MS1 predicts that Sn$_4$CdTe$_5$ (I4/m, #87) (remark: doubtful: it includes the strain energy of another functional's geometry) has a ΔH$_f$ of -0.25 eV atom⁻¹.

PET-OMat-S (machine-learned potential) predicts that PtLa$_3$Te$_2$ (I4/mmm, #139) has a ΔH$_f$ of -1.40 eV atom⁻¹.

MACE-MPA-0 (machine-learned potential) gives PtNi2Cu3 (P3m1) a ΔH$_f$ of 0.01 eV atom⁻¹.

PBEsol gives M-terbium tantalate a ΔH$_f$ of -3.27 eV atom⁻¹.

SevenNet-l3i5 (machine-learned potential) gives Rh$_4$Ir$_5$ (Immm, #71) a ΔH$_f$ of -0.01 eV atom⁻¹.

r²SCAN+rVV10 gives Ni$_5$Mg (Cmmm, #65) a ΔH$_f$ of 0.00 eV atom⁻¹.

PBEsol gives Co$_4$Ti$_3$Ge$_4$ (Immm, #71) a ΔH$_f$ of -0.56 eV atom⁻¹.

r²SCAN+rVV10 predicts that Ni6Zn2C (Fm-3m) has a ΔH$_f$ of -0.18 eV atom⁻¹.